Mg2Ti4CN in P-3m1
functional: SOGGA
density of states within about 0.2 eV of the Fermi level: 0.720 states/eV per atom

cubic Ca1 Na1 P1 in F-43m, (1 1 0) slab, t_film = 9.5 Å
functional: TASK
electron affinity: 0.75 eV

triclinic Mo2 Si16 W9 in P1, near pair
functional: TM
remark: doubtful: it includes the strain energy of another functional's geometry
interaction energy of the pair (negative for attraction): -1.632 eV

TaRuCoGa in F-43m
functional: SevenNet-0 (machine-learned potential)
energy of formation: -0.44 eV per atom

trigonal Pd2 Si1 in P31m, Cd_Pd (11-fold site), on 1 of 18 sublattice sites
functional: DFT (LDA)
remark: doubtful: it includes the strain energy of another functional's geometry
substitution energy: 1.18 eV

tetragonal Br5 Fr2 Nb1 Se1 in I4mm, (1 0 0) slab, t_film = 7.6 Å
functional: HSE12
ionization potential: 6.95 eV

La2PdGe2 in C2/m
functional: DFT-PBEsol
energy of formation: -0.92 eV per atom

orthorhombic Cs1 Cu1 Se4 in P2_12_12_1, neutral V_Cu, calculated in a cell of 48 atoms
functional: DD-r2SCANH
remark: doubtful
net spin moment of the cell: 1 μB

Ti2AlN MAX phase, As_Al, on 1 of 8 sublattice sites
functional: DFT-r2SCAN
substitution energy: -0.10 eV

tetragonal Al1 Nb1 Ni1 Ru1 in I-4m2
functional: DFT-r2SCAN
lattice constant a: 4.020 Å
lattice constant c: 6.930 Å

TaTi2Si3 in P2/m
functional: SG4
density of states within about 0.4 eV of the Fermi level: 0.587 states/eV per atom

orthorhombic Mo3 N4 Ti5 in Pmm2, Nb_Mo (site 1 of 3), on 1 of 6 sublattice sites
functional: DFT-HSE06
substitution energy: -0.85 eV